Calculated properties

Compound; Case; Functional; Remark; Unit-cell dimension a [angstrom]; b-axis length [angstrom]; c lattice parameter [angstrom]; Cell volume per formula unit [Å^3]; Average cation–anion–cation bond angle between linked octahedra [°]
Hf-substituted perovskite SrTiO3 (1 Hf on Ti sites per 4 formula units); (001) epilayer on LaNiO3 with no strain relaxation, space group P4, pseudocubic axes chosen so that a ≤ b; DFT (LDA); "not checked against measurements; for one orientation of the dopants"; 3.759; 3.759; 4.057; 57.31; 164.3